Computed values

Crystal & Space group & System & Theory & Remark & Result \\
\hline
O diffusion along the Al(111)/Ti-terminated TiN(111) coincidence interface & - & 13:12 coincidence cell, rotation angle 16.1°, TiN strained by -1.7% and -1.7% & PBEsol & the same calculation in r2SCAN missed its lab check; an idealized interface & migration barrier of the interstitial O (along [-101]) 0.95 eV; migration barrier of the interstitial O (along [1-21]) 0.95 eV \\
theta-Al2O3 & C2/m & N on O's site next to a vacancy of O, in the lowest form on its migration path & HSE06 & a rival form or path lies close; not checked against measurements & relaxation volume (charge -1, Fermi level at the valence band top) 1.6 Å³; relaxation volume (charge -1, Fermi level at the conduction band bottom) -5.6 Å³ \\
wurtzite GaN with Be on 4.17% of the cation sites and Hf on 4.17% of the cation sites & - & stress-free, one quasi-random Ga44Be2Hf2N48 cell, lowest unconstrained path found for polarization reversal in 48 formula units & LDA & not checked against measurements & switching barrier 114.9 meV per formula unit \\
CO(ads) on Rh(100) & - & slab area 1.16 × 10⁻¹⁴ cm² per cell & r2SCAN+rVV10//rev-vdW-DF2 & a forced packing, past saturation; lies above a mixture of thinner and denser layers in rev-vdW-DF2 & mean adsorption energy per adsorbate (negative if bound) (14.6 per nm²) -1.78 eV \\
C-doped GaSb (F-43m, 6.25% of Sb sites substituted, 1.1×10²¹ cm⁻³) & - & non-SOC calculation, ordered array of charge-neutral dopants, undoped r2SCAN+rVV10 cell parameters & LAK on r2SCAN geometries & not checked against measurements & Fermi level below the valence band edge 0.329 eV; Fermi level below the conduction band edge 0.596 eV \\
amorphous multicomponent oxide with In, Ga and Zn cations in a mole ratio of 10:1:1 & - & O atom (neighbours Zn at 1.92 Å (which has 4 O), Ga at 1.94 Å (4 O), In at 2.24 Å (4 O), In at 2.28 Å (5 O); 3.47 Å from the defect) at an O vacancy holding one H (charge 0; as H on metal; the missing O was bonded to 2 In and 1 Ga; nearest metals In at 2.1 Å, Ga at 2.2 Å, In at 2.4 Å, Zn at 3.8 Å and In at 3.9 Å) & r2SCAN & not checked against measurements; a learned potential made the glass; it may ionize in a larger cell; this form is never the stable one in HSE06 & isotropic ¹⁷O hyperfine coupling -68.8 MHz; principal ¹⁷O hyperfine value (smallest in size) -56.4 MHz; principal ¹⁷O hyperfine value (middle in size) -56.6 MHz; principal ¹⁷O hyperfine value (largest in size) -93.4 MHz \\
individual Si atom on an uncovered GaAs(110) substrate & - & - & r2SCAN+rVV10 & not checked against measurements; the adatom is metastable, as it's lower once it enters or rearranges the surface & adsorption energy from the free atom (negative if bound) -2.840 eV \\
amorphous multicomponent oxide with In, Ga and Zn cations in a mole ratio of 1:4:1 & - & O atom (bonded to 1 In and 2 Ga; 2.88 Å from the defect) at an O vacancy (charge +2; the missing O was bonded to 1 In, 1 Ga and 1 Zn; nearest metals Ga at 2.0 Å, Zn at 2.3 Å, In at 2.8 Å, Ga at 3.1 Å and Zn at 3.1 Å) & r2SCAN & not checked against measurements; a learned potential made the glass; includes a lasting rearrangement of the glass; without the cell's charged background, about 0.2 eV higher per unit of positive charge; with the core hole its sign may differ & initial-state O 1s binding-energy shift (relative to its element's mean in the defect-free film) 0.50 eV; initial-state O 1s binding-energy shift (relative to the same atom without the defect) 0.35 eV \\
amorphous Ga-Zn-O with Ga:Zn = 5:1 & - & Ga atom (neighbours O at 1.82, 1.82, 1.88 and 1.88 Å; nearest metal Ga at 3.03 Å; 3.62 Å from the defect) at an O vacancy holding two H (charge +1; as two H on metals; the missing O was bonded to 2 Ga and 1 Zn; nearest metals Ga at 1.8 Å, Ga at 2.2 Å, Zn at 2.3 Å, Ga at 2.9 Å and Ga at 3.2 Å) & r2SCAN & a learned potential made the glass; the structure isn't a minimum in HSE06; this form is never the stable one in HSE06 & net s spin on the atom (in its PAW sphere) 0.000 electrons; net p spin on the atom (in its PAW sphere) 0.000 electrons; net d spin on the atom (in its PAW sphere) 0.001 electrons \\
amorphous In-Zn-O with In:Zn = 5:1 & - & In atom (bonded to 6 O at 2.16 to 2.32 Å), quenched structure 7, no defects & LAK on r2SCAN geometries & such values missed their lab check, which had only other elements; a learned potential made the glass & quadrupole coupling C_Q of ¹¹⁵In -131 MHz \\
magnesium at the Σ5 (310)[001] symmetric tilt grain boundary in bcc tungsten & - & areal solute density 1/0.79 nm⁻² & PBEsol & only its sign in r2SCAN was checked against measurements & Rice-Wang change in the work of separation per solute atom (negative if embrittling) (solute at its most stable site on either fracture surface) -2.59 eV \\
LiF (100) surface & - & ligand transfer F* + SiCl4 → Cl* + SiFCl3, which hands Cl to a top Li atom (originally bonded to 5 F), periodic surface cell, 1.18 nm² in area & ωB97M-V//r2SCAN+rVV10 & not checked against measurements & adsorption energy before reaction (negative if bound) -0.40 eV; reaction energy (from the separated reactants to the separated products) -0.27 eV; reaction energy (from the separated reactants to the adsorbed products, before desorption) -0.64 eV; desorption energy of the gaseous product 0.37 eV \\
TaN (tantalum mononitride) & P-62m, hexagonal & Pt incorporated on the Ta sublattice (PtTa), lowest-energy inequivalent site & RPBE on r2SCAN geometries & not checked against measurements; may not be converged with the cell's size & solution energy (against bulk Pt and bulk Ta) 3.81 eV \\
the gas-phase reaction Al(CH3CH(CH3)O)(CH3)2 + Si(NH2)(OSiH3)3 → Al(CH3CH(CH3)O)(CH3)(NH2) + Si(CH3)(OSiH3)3 & - & second reactant: a molecular model of an amino group on oxide; surface modeled: silicon oxynitride & ωB97M-V//ωB97X-D3(BJ) & - & Eckart tunneling factor at the highest transition state (100 °C) 1; Eckart tunneling factor at the highest transition state (200 °C) 1; Eckart tunneling factor at the highest transition state (300 °C) 1; Eckart tunneling factor at the highest transition state (400 °C) 1 \\
V_O near the SiO2/Al0.25Ga0.75N interface on the polar faces of Al0.25Ga0.75N & - & 1.4 Å into the a-SiO2 layer from interface 1 with the (0001) metal face of Al0.25Ga0.75N, bonded to 1 Ga and 2 Si & TASK & one site in one model; includes a wider rearrangement of the stack; not converged with the cell's size; the same calculation in HSE06 missed its lab check & effective correlation energy U (charge -1) -0.63 eV \\
baddeleyite-type hafnium dioxide & - & complex of Ti incorporated on the Hf sublattice and the N interstitial (Ti_Hf–N_i), charge 0, spin 1/2, about C1 symmetry, nucleus: O with 1 Ti at 1.94 Å and 2 Hf at 2.05 to 2.11 Å, 2.94 Å from the atom with the most spin & PBEsol on HSE06 geometries & this charge is never the stable one & isotropic ¹⁷O hyperfine coupling a -5.33 MHz; axial ¹⁷O hyperfine coupling b (A∥ = a + 2b) -3.91 MHz; net spin on the atom (in its Voronoi cell) 0.023 electrons \\
vapor-phase conversion of NbF5 and BBr3 into NbBrF4 and BBr2F by exchange of ligands & - & - & PBE0-D3(BJ)//ωB97X-D3(BJ) & not checked against measurements & reaction enthalpy at 298 K -38.7 kJ/mol \\
MgO & Fm-3m & Re on Mg's site, charge +2, spin 3/2, about Oh symmetry, nucleus: O with 1 Re at 2.04 Å and 5 Mg at 2.15 to 2.22 Å, 2.04 Å from the atom with the most spin, mean of 6 alike & r2SCAN on HSE06 geometries & in a test radical the isotropic part was over 25% off the all-electron value & isotropic ¹⁷O hyperfine coupling a -5.93 MHz; axial ¹⁷O hyperfine coupling b (A∥ = a + 2b) 3.03 MHz \\
the reaction N2O* → NO* + N* on Ru(0001) precovered with 1.3 cod per nm² & - & 1.59 nm² cell, cod: 1,5-cyclooctadiene & rev-vdW-DF2 & this method missed its lab check on clean surfaces' barriers & activation barrier from the adsorbed reactant 0.11 eV; reverse activation barrier from the separately adsorbed products 2.24 eV; energy of the transition state relative to the gas-phase reactant -1.32 eV \\
SiHMe3 adsorbed on bare wurtzite ZnO(10-10) & - & coverage 0.75 per nm², reacted: split into SiC3H9 (on O) and H (on Zn), 1 Si-H bond opened & HSE06-D3//r2SCAN+rVV10 & not checked against measurements; other products may be lower & reactive adsorption energy from the gas (negative if exothermic) -1.81 eV \\
wurtzite GaN & P63mc & Li on Ga's site next to Mg on Ga's site, charge -1, spin 1, about Cs symmetry, nucleus: Ga with 4 N at 1.95 Å, 5.99 Å from the atom with the most spin & PBEsol on HSE06 geometries & the isotropic part lacks core polarization & isotropic ⁶⁹Ga hyperfine coupling a -7.41 MHz; axial ⁶⁹Ga hyperfine coupling b (A∥ = a + 2b) 0.28 MHz \\
amorphous multicomponent oxide with In, Ga and Zn cations in a mole ratio of 2:3:1 & - & O atom (bonded to 1 In, 1 Ga and 1 Zn; 2.73 Å from the defect) at an O vacancy (charge 0; the missing O was bonded to 3 In; nearest metals In at 1.4 Å, In at 2.1 Å, In at 2.2 Å, Ga at 3.1 Å and Zn at 3.3 Å) & r2SCAN & such values missed their lab check; a learned potential made the glass & quadrupole coupling C_Q of ¹⁷O 5.37 MHz; field-gradient asymmetry η 0.43 \\
TiC & Fm-3m & dissolved Ga, rich limits set by the pure elements or spontaneous vacancies, ignoring other compounds & PBEsol on r2SCAN geometries & the same calculation in r2SCAN missed its lab check & equilibrium activation energy of diffusion by C vacancies, from its most stable site (Ti-rich) 2.59 eV; equilibrium activation energy of diffusion by C vacancies, from its most stable site (C-rich) 3.26 eV \\
interstitial O near the interface of amorphous HfO2 on amorphous InGa3Zn2O8 & - & 0.1 Å into the amorphous HfO2 from interface 2, bonded to 1 Hf + 2 O at charge +2, bonded to 2 Hf + 1 In at charge -2 & HSE06 & one site in one model; not converged with the cell's size; this method missed its lab check & transition level above valence band of amorphous InGa3Zn2O8 (0/-2) 1.86 eV; transition level below conduction band of amorphous InGa3Zn2O8 (0/-2) 1.00 eV; transition level above valence band of amorphous HfO2 (0/-2) 1.79 eV; transition level below conduction band of amorphous HfO2 (0/-2) 3.76 eV \\
gaseous SnMe3(NiPr2) & - & name: (diisopropylamido)trimethyltin & r2SCAN-D4//ωB97X-D3(BJ) & not checked against measurements; the ion is at best metastable & adiabatic electron affinity -0.31 eV; anion vertical detachment energy 0.95 eV \\
periodic bulk crystal of FeF3 & R-3c & etch reaction FeF3(s) + CH4(g) → FeF2(CH3)(g) + HF(g) & HSE06-D3(BJ)//r2SCAN+rVV10 & only r2SCAN+rVV10 has a lab check's verdict & overall reaction energy per atom removed 3.75 eV \\
RhSi & Pnma & K on Rh's site & PBEsol on r2SCAN geometries & not checked against measurements & solution energy (against bulk K and bulk Rh) 6.10 eV \\
Ti(0001) with its terrace covered by 0.8 I per nm² & - & etch step *TiI3 + *I → TiI4(g) (the Ti is an adatom, and takes I from the terrace), periodic surface cell, 1.19 nm² in area & transition-state theory on RPBE//r2SCAN+rVV10 & not checked against measurements; its electronic state is in doubt; r2SCAN+rVV10's magnetism here may be an artefact; the products lie above the transition state & log10 of the rate constant of crossing the barrier in s⁻¹ (25 °C) 5.4; log10 of the rate constant of crossing the barrier in s⁻¹ (250 °C) 8.5; log10 of the rate constant of crossing the barrier in s⁻¹ (600 °C) 10.1 \\
amorphous Si3N4 terminated with 4.3 F atoms and 4.3 NH groups per nm² & - & etch step (*N)SiF3 + CF4(g) → *N(CF3) + SiF4(g) (CF4 breaking the last Si-N back bond; once the site has reacted with 2 HF), Si site with initial Si-F bond lengths of 1.57, 1.58 and 1.58 Å and Si-N of 1.67 Å, cleavage of the 1.67 Å bond, 1.16 nm² surface cell & HSE06-D3(BJ)//r2SCAN+rVV10 & a structure isn't fully relaxed; its electronic state is in doubt; one patch of a glass that a learned potential made; one site of one small amorphous model; the surface is metastable, as it has a lower form & computed gap of the thin slab with its surface states (at the transition state) 0.52 eV \\
gaseous Si2Me6 & - & name: hexamethyldisilane & binary-encounter-Bethe (BEB) theory on G0W0 levels//ωB97X-D3(BJ) & not checked against measurements & electron energy at the peak of the ionization cross section 67 eV \\
aqueous conversion of [Cu(C4H4O5)(H2O)3]⁻ (roughly seesaw, singlet, ligand bound by 1 carboxyl O, protonated at alcohol O) to [Cu(C4H4O5)(H2O)]⁻ (T-shaped, singlet, ligand bound by 1 alcohol OH and 1 carboxyl O, protonated at coordinated alcohol O) & - & balanced by liquid water; ligand, in any protonation state: L-malate & r2SCAN-D4/SMD//B3LYP-D4 with no outer waters & not checked against measurements & standard Gibbs energy change at 25 °C -4.7 kJ/mol \\
clean Ge(001)-(2×1) surface & - & band of the wag of SiH2 bonded to Ge and Si (mixed with the twist of SiH2 bonded to Ge and Si; rock of SiH3 bonded to Si; one mode per cell) at the reacting site after the step Si2H6(g) → Si2H5* + H* (at neighbouring atoms of two dimers in one row (bare Ge and bare Ge)), computational cell 2.6 nm² in area & r2SCAN+rVV10 & not checked against measurements; the product may have lower forms & infrared intensity (per cell, field normal to the surface) 17 km/mol \\